Simulation summary

At the DFT (PBEsol) level, RhCu3 (#65) ((001) plane strained biaxially by +0.75%) shows a density of electronic states g(E) within roughly 0.2 eV on either side of the Fermi level of 0.726 states/eV per atom, a mean Fermi velocity ⟨v_F⟩ of 3.868 10⁵ m/s, an E_strain of 0.980 meV atom⁻¹ and a ⟨σ_∥⟩ (tension positive) of 2.077 GPa.
At the DFT (PBE) level, NbSiC2 (P3m1) shows a ΔE_f of 0.00 eV per atom.
According to rSCAN, PbCdSeTe (Amm2) has a density of electronic states g(E) within roughly 0.2 eV on either side of the Fermi level of 0.091 states/eV per atom.
At the MACE-MPA-0 (machine-learned potential) level, Sc2Hf3C4N (R3m) shows a ΔE_f of -1.03 eV per atom.